## Sn substituting for Al at the Σ3 (112)[1-10] symmetric tilt grain boundary in CsCl-type RhAl, substituting for Al 1.3 Å from the boundary plane, one solute atom per 0.87 nm²
DFT-r2SCAN results
remark: not checked against measurements
E_seg vs. substitutional solute in bulk RhAl (E_seg < 0: segregation favored): -0.64 eV